| Crystal | Symmetry | Case | measured | Method | Remark | Electron affinity (EA) [eV] |
|---|---|---|---|---|---|---|
| Ca2Ge | Pnma, no. 62 | (010) surface, film thickness 7.2 Å | - | DFT (r2SCAN) | - | 3.0 |
| HfZr2S6 | C2/m | sheet, 1 layer | - | HSE06@PBE | - | 4.8 |
| InLiTe2 | P3m1, no. 156 | (11-20) surface, film thickness 4.6 Å | - | PBE+D3(BJ) | - | 3.6 |
| ZnSiN2 | P3m1, no. 156 | (11-20) surface, film thickness 13.8 Å | - | DFT (PBEsol) | - | 4.0 |
| ScTaO4 | C2/m | (001) surface, 6.5 Å film | - | DFT (PBE) | - | 2.7 |
| 2H-SnS2 | P-3m1, no. 164 | isolated sheet, 4-layer stack | SnS2 (P-3m1): electron affinity = 4.24 eV | PBEsol+D3(BJ) | - | 5.2 |
| ZnCd2Hg3S3Te3 | Cm | (010) surface, 6.5 Å film | - | DFT (PBEsol) | - | 4.4 |
| Bi2Sb2S3Te3 | - | isolated sheet | - | HSEsol | - | 4.7 |
| GaBiO3 | R3c, no. 161 | (11-20) surface, film thickness 11.0 Å | - | PBEsol+D3 | - | 4.1 |
| WSSe | C2/m, no. 12 | isolated sheet, 2-layer stack | - | HSE06@PBE | - | 3.5 |
| ZrTe5 | - | neutral Te vacancy (next to 1 Te and 2 Zr) in a sheet, 36-site supercell | - | HSE06@PBE | doubtful: the k-points may have missed a band edge, or a crossing of bands | 4.4 |
| Janus SnSSe | P3m1, no. 156 | isolated sheet, 2-layer stack | - | HSE06@PBE | doubtful | 5.4 |
| Al2PSb | R3m | (11-20) surface, 4.1 Å film | - | hybrid DFT (HSE06) | - | 3.5 |
| SrF2 | - | (111) film, about 10 Å thick, with Cl for the outermost F | - | hybrid DFT (HSE06) | - | 2.8 |
| ZrSe3 | P21/m, no. 11 | isolated sheet, thickness 1 layer | - | r2SCAN+rVV10 | - | 5.0 |
| ZnO | F-43m, no. 216 | (110) surface, film thickness 9.7 Å | ZnO (P63mc): electron affinity = 4.5 eV | DFT (LDA) | - | 5.1 |
| Li3PS4 | I-42m, no. 121 | (100) surface, film thickness 8.3 Å | - | DFT (r2SCAN) | - | 3.6 |
| Ga5P3As2 | R3m | (11-20) surface, 7.9 Å film | - | DFT (PBE) | - | 4.0 |
| zinc-blende AlAs | - | (110) surface, film thickness 10.1 Å | AlAs (zincblende, F-43m): electron affinity = 3.5 eV (298 K) | hybrid DFT (HSE06) | - | 4.3 |
| MoSSe | Pnma, no. 62 | isolated sheet, 2-layer stack | - | HSE06@PBE | - | 3.7 |
| CuPt-ordered InAs0.5Sb0.5 | - | (11-20) surface, film thickness 6.7 Å | - | DFT (PBEsol) | - | 4.5 |
| AlAgSSe | Cc, no. 9 | (010) surface, film thickness 4.2 Å | - | DFT (PBE) | - | 3.5 |
| ordered AlP0.6As0.4 | R3m, no. 160 | (11-20) surface, film thickness 7.9 Å | - | DFT (PBE) | - | 4.5 |
| ordered Mg0.5Cd0.5S | R-3m, no. 166 | (11-20) surface, film thickness 15.2 Å | - | DFT (PBE) | - | 4.3 |
| Bi2Te3-type In2Te3 | - | (11-20) surface, film thickness 8.6 Å | - | DFT (PBEsol) | - | 4.9 |
| ordered AlP0.5As0.5 | R3m, no. 160 | (11-20) surface, film thickness 3.9 Å | - | DFT (PBEsol) | - | 3.8 |
| MoWS2Te2 | Cm, no. 8 | isolated sheet, 3-layer stack | - | rev-vdW-DF2 | - | 4.1 |
| SiSn | Ama2 | (100) surface, 6.3 Å film, hydrogen-capped | - | r2SCAN+rVV10 | - | 3.4 |
| wurtzite BeO | P63mc | (10-10) surface, 9.3 Å film | BeO (P63mc): electron affinity = 1.5 eV | HSE06@PBE | - | 1.1 |
| Ta2O5 | Cmmm | (010) surface, 6.5 Å film | Ta2O5 (phase not stated): electron affinity = 3.2 eV | PW91 | - | 3.7 |
| NaCuO2 | C2/m | (010) surface, 4.2 Å film | - | WC | - | 4.6 |
| ordered PbS0.5Se0.5 | R-3m, no. 166 | (11-20) surface, film thickness 8.6 Å | - | HSE06@PBE | - | 3.3 |